Formula	Space group	Case	Functional	Remark	Result	measured
Hg2ZnS2Se	P3m1, no. 156	-	MACE-MPA-0+D3(BJ) (machine-learned potential)	-	atomic volume 25 Å³/atom	-
Y2Al3InN6	C2/m, no. 12	-	r2SCAN	-	calculated density 5.720 g/cc; avg. NN distance rNN 2.151 Å; length of lattice vector a 16.25 Å; unit-cell parameter b 3.167 Å; unit-cell edge length c 5.461 Å; cell angle beta (conventional cell) 109.0 °	-
Cu2Cd Laves phase	P63/mmc	-	PBE	-	atomic volume 15 Å³/atom	-
θ-aluminium oxide	C2/m, no. 12	(001)-oriented surface, d_slab = 21.7 Å	PBE+D3	-	electron affinity 3.5 eV	Al2O3 (phase not stated): electron affinity 1.35 eV
Li3AgCl3Br	I4mm, no. 107	-	PBE	-	formation energy -1.4 eV/atom	-
In6P5Sb	Pm, no. 6	lead-on-indium substitution (site 6 of 6), site fraction 1/12	PBEsol+D3	doubtful: it includes the strain energy of another functional's geometry	substitution energy 1.3 eV	-
GaAlSbAs	I2_12_12_1, no. 24	-	PBE	doubtful	mean clamped-ion dielectric constant 14.06	-
tin(IV) selenide (SnSe2)	-	ultrathin sheet, biaxial strain ε∥ = +0.5%	PBE	-	length of lattice vector a 3.888 Å; thickness between the outermost atoms 3.172 Å	-
GeSe	-	As substituting for Se in a sheet, under -1% of biaxial strain in its plane, 1 in 16	PBE	-	substitution energy 1.4 eV	-
Cd2SSe	P4/nmm, no. 129	chlorine-on-sulfur substitution, site fraction 1/8	rVV10	-	electronic density of states near the Fermi level (within about 0.4 eV) 0.076 states/eV per atom	-
lithium gallium telluride (LiGaTe2)	R3m, no. 160	(11-20)-oriented surface, d_slab = 11.0 Å	PBE	-	VBM depth below vacuum 5.2 eV	-
W4S7Te	Cm, no. 8	-	PET-MAD-S 1.6+D3(BJ) (machine-learned potential)	-	bulk modulus B 53 GPa	-
beta-germanium(IV) nitride	P6_3/m, no. 176	-	RPBE	doubtful: it includes the strain energy of another functional's geometry	formation energy 0.2 eV/atom	Ge3N4 (phase not stated): formation enthalpy -15.7 kcal/mol (298 K)
ScInAl2N4	I-4, no. 82	tin-on-indium substitution, site fraction 1/4	PBE	-	substitution energy 1.4 eV	-
CdAl2Se4	I41/amd	Ag substituting for Cd, 1 in 4	PBEsol	-	substitution energy 1.4 eV	-
AlIn5P2As3Sb	P1, no. 1	-	PBE	-	Voigt–Reuss–Hill shear modulus 26.86 GPa; Young's modulus E in the Hill approximation 68.65 GPa; max. Γ phonon freq. (computed cell) 381.9 cm-1; mixing enthalpy with respect to Cm Al6P2As3Sb and Cm In6P2As3Sb -2.606 meV per atom; Poisson's ratio (Hill) 0.278; Vickers hardness (empirical model) 4.056 GPa	-
Cd2HgZn2S5	R3m, no. 160	(11-20)-oriented surface, d_slab = 4.0 Å	LDA	-	VBM depth below vacuum 6.1 eV	-
magnesium metasilicate (MgSiO3)	C2/m, no. 12	(100)-oriented surface, d_slab = 20.7 Å	PBE	doubtful: it includes the strain energy of another functional's geometry	γ_surf 0.9 J/m^2	-
Li5Sn2	R-3m, no. 166	(0001)-oriented surface, d_slab = 6.6 Å	PBE	-	γ_surf 0.7 J/m^2	-
alpha-lead monoxide	-	ultrathin sheet, 2L	r²SCAN+rVV10	-	electron affinity 2.2 eV	-
RuPdSi4	R-3m, no. 166	germanium-on-silicon substitution (10-fold site), site fraction 1/16	PET-MAD-S 1.6 (machine-learned potential)	-	substitution energy 0.4 eV	-
Cu2As	P4/nmm, no. 129	(100)-oriented surface, d_slab = 7.5 Å	PBE	-	work function φ 4.8 eV	-
HfTi3N4	R-3m	O substituting for N (next to 3 Hf and 3 Ti), 1 in 16	PBEsol	-	substitution energy -1.3 eV	-
SnBiSbTe4	C2/m, no. 12	ultrathin sheet, 2L	rVV10	-	cleaving energy 0.4 J/m^2	-